According to r2SCAN, BaSr2Pt7B2 [R-3m] has a field gradient Vzz (B) of -0.06 ×10²¹ V/m².